With r2SCAN+U, we obtain for Zr2NiO5 (P-1) a maximum local magnetic moment of 1.66 μ_B, a magnetization of 0.00 T and an energy gain of the FM state over the most stable alternative spin configuration of -61 meV per magnetic atom.
Calculations on Nb2MgSi (P4bm) with r²SCAN (remark: the magnetic order is undecided) yield a maximum local magnetic moment of 0.27 μ_B, a magnetization of 0.02 T, an abs(P(EF)) of 9 % and an energy gain of the FM state over the most stable alternative spin configuration of 0.0 meV per magnetic atom.
Calculations on MnNa4O4 (Cmcm) with r2SCAN+U yield a maximum local magnetic moment of 2.43 μ_B, a magnetization of 0.29 T and an energy gain of the FM state over the most stable alternative spin configuration of 3 meV per magnetic atom.
With r2SCAN+rVV10, we obtain for Ti3CrSe6S2 (Cm) (remark: the magnetic order is undecided) a maximum local magnetic moment of 2.62 μ_B, a magnetization of 0.12 T, an abs(P(EF)) of 40 % and an energy gain of the FM state over the most stable alternative spin configuration of 1 meV per magnetic atom.
With r²SCAN, we obtain for BaTi4Cu2 (Cmcm) (remark: the magnetic order is undecided) a maximum local magnetic moment of 0.33 μ_B, a magnetization of 0.06 T and an abs(P(EF)) of 10 %.
Calculations on Ga3Cu5Cr2 (P4/nmm) with r²SCAN yield a maximum local magnetic moment of 3.22 μ_B, a magnetization of 0.00 T, an abs(P(EF)) of 0.00 % and an energy gain of the FM state over the most stable alternative spin configuration of -228.9 meV per magnetic atom.
Calculations on NiW2Ti (F-43m) with r²SCAN yield a maximum local magnetic moment of 0.61 μ_B, a magnetization of 0.00 T, an abs(P(EF)) of 0.00 % and an energy gain of the FM state over the most stable alternative spin configuration of -18 meV per magnetic atom.
With r²SCAN, we obtain for HfScSi (I4/mmm) a maximum local magnetic moment of 0.14 μ_B, a magnetization of 0.07 T, an abs(P(EF)) of 3 % and an energy gain of the FM state over the most stable alternative spin configuration of 6 meV per magnetic atom.